Calculations on Pd3Tl2Se2 in R-3m (r2SCAN structure) with r2SCAN + Boltzmann transport with a constant relaxation time (remark: this method missed its lab check on Hall coefficients for a constant mean free path) yield an ordinary weak-field Hall coefficient at 295 K (negative if electron-like) (field along a) of -2.23 ×10⁻¹⁰ m³/C, an ordinary weak-field Hall coefficient at 295 K (negative if electron-like) (field along c) of -1.01 ×10⁻¹⁰ m³/C and an ordinary weak-field Hall coefficient at 295 K (negative if electron-like) (averaged over directions) of -1.82 ×10⁻¹⁰ m³/C. With r2SCAN+SOC + Boltzmann transport with a constant mean free path, we obtain for the Sc-Pb compound Sc6Pb5 in Ibam (geometry optimized at the r²SCAN level, axis convention c < a < b) (remark: the same calculation in r2SCAN missed its lab check; a component's sign depends on the scattering that is assumed) an ordinary weak-field Hall coefficient at 295 K (negative if electron-like) (field along a) of 19.0 ×10⁻¹⁰ m³/C, an ordinary weak-field Hall coefficient at 295 K (negative if electron-like) (field along b) of 5.31 ×10⁻¹⁰ m³/C, an ordinary weak-field Hall coefficient at 295 K (negative if electron-like) (field along c) of -8.29 ×10⁻¹⁰ m³/C and an ordinary weak-field Hall coefficient at 295 K (negative if electron-like) (averaged over directions) of 5.35 ×10⁻¹⁰ m³/C.